* AuAg2Cu2In7 (No. 3): PBEsol volume 19.9 Å³ per atom
* ordered LaAl1.5In0.5 (No. 25): PBE volume 25.5 Å³ per atom
* GeZnSSe (No. 38): rev-vdW-DF2 volume 20.3 Å³ per atom
* K4AsI (No. 139): PBE volume 45.7 Å³ per atom